[PBEsol ΔSCF on HSE06+D3(BJ) geometries] a-HfO2 on monolayer WSe2, W atom (bonded to 1 H at 2.05 Å and 5 Se at 2.50 to 2.53 Å; bonded to the added H; 3.1 Å into the monolayer WSe2 from the other interface) at a Se vacancy with added 2 H (charge +2; 1.3 Å into the monolayer WSe2 from the interface) in a stack (remark: atoms' shifts narrowly missed their lab check; one small model of the interface): W 4f binding energy shift with respect to the same atom without the defect = 0.52 eV, initial-state component of the W 4f CLS vs. the same atom in the defect-free cell = 0.58 eV, screening part of the defect-induced W 4f core-level shift (same atom, with vs. without the defect) = -0.06 eV
[HSE06 hybrid DFT] O_i near the a-HfO2/a-In2O3 interface, 0.0 Å into the amorphous HfO2 from interface 1, bonded to 1 Hf + 2 O at charge +2, bonded to 2 Hf + 1 In at charge -2 (remark: one site in one model; this method missed its lab check; includes rebonding): offset ΔQ of the potential energy minima in the configuration coordinate diagram, 0/-2 = 19.8 amu^½ Å
[RPBE on r2SCAN geometries] Mo3Al (Pm-3n), Mg on Al's site (remark: not checked against measurements): solution energy of Mg relative to bulk Mg and bulk Al = 1.83 eV
[HISS] an O vacancy in amorphous InGaZnO4 of low density (5.24 g/cm³), Fermi level at the conduction band minimum, against ½O2 (remark: a learned potential made the glass; not checked against measurements): standard deviation of the defect formation energy across sites (q = +2) = 0.78 eV
[RPBE//rev-vdW-DF2] H2O adsorbed on the Al-terminated Ni2Al3(10-11) surface (remark: the same calculation in rev-vdW-DF2 missed its lab check): adsorption energy E_ads (negative = bound) = -0.42 eV
[r2SCAN meta-GGA] H-decorated N_Si near the (001) Si–HfO2 interface, 2.1 Å into the Si from interface 1, the upper (001) face of Si against HfO2 (remark: one site in one model; shallow levels aren't counted; includes a wider rearrangement of the stack): most stable charge state over the full Si bandgap = 0.00 e
[RPBE] Zn_4 on NH-terminated TiN(111), NH filling every site of the next N layer, lowest form found, unreacted with the surface (remark: the same calculation in r2SCAN+rVV10 missed its lab check; a cluster changed between flat and heaped in this method; an idealized termination): energy released per atom when isolated adatoms aggregate into the cluster (positive if exothermic) = 0.12 eV, per-atom energy with the bulk metal as zero = 0.62 eV, cohesive energy per atom of the adsorbed cluster, including its bonding to the surface, vs. free atoms (positive = bound) = 0.12 eV
[DD-PBE0 on HSE06 geometries] diamond cubic Si, gallium–platinum complex (Ga(Si)–Pt(Si)), charge 0, spin 1/2, about Cs symmetry, nucleus: Si with 4 Si at 2.35 to 2.36 Å, 5.99 Å from the atom with the most spin, mean of 2 alike: N↑ − N↓ in the atom's Voronoi cell = 0.019 electrons
[HSE06 hybrid DFT] beta-Ga2O3, titanium–zinc complex (Ti(Ga)–Zn(Ga)), in its lowest form at each charge (remark: the supercell may bias an open shell's anisotropy; its two charges lie on unlike sites or axes; a charge isn't stable at this strain; not checked against measurements): CTL (0/-1) referenced to the valence band edge, +2% in-plane biaxial strain on (001) = 3.897 eV
[DD-PBE0 on r2SCAN geometries] interstitially incorporated Sb in H-containing amorphous SiBCN (8% H), charge -1, Fermi level at mid-gap, mean over cells' lowest sites (remark: not checked against measurements; the glass is a bond-switching model; the guest binds to a flaw of the glass in some cells; the glass settled further in some cells; charge or spin leaves the guest in some cells; an electronic state is unsure): solution energy relative to a free Sb atom = -0.71 eV
[r2SCAN on HSE06 geometries] zinc-blende SiC, vanadium substituting for silicon, 3C polytype, charge -1, spin 1, about Td symmetry, nucleus: C with 3 Si at 1.85 Å and 1 V at 2.02 Å, 2.02 Å from the atom with the most spin, mean of 4 alike: N↑ − N↓ in the atom's Voronoi cell = 0.000 electrons
[HSE06 hybrid DFT] zinc-blende InP (F-43m, #216), nitrogen–oxygen complex (N(P)–O(P)), charge 0, spin 1/2, about Cs symmetry, nucleus: P with 4 In at 2.55 to 2.60 Å, 4.44 Å from the atom with the most spin, mean of 2 alike: N↑ − N↓ in the atom's Voronoi cell = 0.016 electrons, PAW-sphere s spin population of the atom = 0.002 electrons, p-orbital spin population in the atom's PAW sphere = 0.005 electrons, d contribution to the site's PAW-sphere spin magnetisation = 0.001 electrons